ordered ZnS0.25Se0.75 (P-4m2) | GGA-PBEsol | lowest q = 0 optical phonon frequency ν_opt (minus sign if imaginary): 59.90 cm-1 | mean phonon thermal conductivity κph at a temperature of 300 K: 15.70 W/m-K | κL (⊥ c, 300 K): 16.50 W/m-K | c-axis lattice thermal conductivity at 300 K: 14.11 W/m-K | average κL at 300 K (isotopically pure): 16.31 W/m-K